Computed values

A neutral Bi atom on Si's site in H-covered Si(001)-2×1 (2.36 nm² cell) was studied in r2SCAN+rVV10, where its Hirshfeld charge of the Bi atom (in the ninth atomic layer) equals 0.14 e and its Hirshfeld charge of the Bi atom (in the top atomic layer, without that site's H) equals 0.12 e.